rhombohedral ZnSiN$_2$ [R3m] | DFT-r2SCAN | hole mass (harmonic mean over directions): 0.687 m_e
rhombohedral LaNaO$_2$ [R$\bar{3}$m] | DFT-PBEsol | hole mass (harmonic mean over directions): 1.237 m_e
anatase (TiO$_2$), -0.8% biaxial strain in the (100) plane | LDA+U | hole mass (harmonic mean over directions): 1.436 m_e; vs measured: unstrained TiO2 (anatase, I41/amd): hole mass 0.8 m_e (298 K)
hexagonal AgLa$_3$SiS$_7$ [P6$_3$], -1% biaxial strain in the (0001) plane | DFT-PBE (remark: doubtful) | hole mass (harmonic mean over directions): 1.179 m_e
SnGeTi2O8 [P3] | DFT (LDA) (remark: doubtful) | hole mass (harmonic mean over directions): 2.806 m_e
In4Ga2P3As3 [Cm] | DFT (LDA) (remark: doubtful: the gap is so narrow that the bands may be inverted) | hole mass (harmonic mean over directions): 0.051 m_e
InGaSSe, sheet, +0.5% biaxial strain in its plane | GLLB-SC | hole mass (harmonic mean over directions): 2.912 m_e
monoclinic Li$_5$SbO$_5$ [C2/m], +3% uniaxial strain along [001] | DFT-PBEsol (remark: doubtful) | hole mass (harmonic mean over directions): 2.073 m_e
Al8As5Sb3 [Cm] | DFT-PBE | hole mass (harmonic mean over directions): 0.205 m_e
monoclinic ordered Ge$_{0.25}$Si$_{0.75}$O$_2$ [C2/m], +0.75% biaxial strain in the (100) plane | DFT-PBEsol | hole mass (harmonic mean over directions): 1.242 m_e | energy relative to the unstrained cell: 1.404 meV/atom | mean in-plane stress, positive in tension: 3.981 GPa
orthorhombic ordered YSc$_{0.5}$In$_{0.5}$N$_2$ [Pmmm] | TPSS | hole mass (harmonic mean over directions): 0.337 m_e
trigonal Zn$_3$Pb$_3$SSe$_5$ [P3m1] | RPBE | hole mass (harmonic mean over directions): 1.489 m_e